Calculated properties

r2SCAN+rVV10 predicts that the strontium lanthanum protactinium arsenide Sr2LaPaAs4 in P2/m has an electron effective mass at 3° from [101] of 0.34 m_e, a conduction-band effective mass along b of 0.40 m_e and an electron effective mass at 4° from [10−1] of 1.8 m_e.
r2SCAN+rVV10 gives the rubidium gold selenide RbAuSe in Cmcm an electron effective mass along [001] of 0.29 m_e, a conduction-band effective mass along b of 0.33 m_e and an effective mass of electrons along the crystallographic a axis of 1.1 m_e.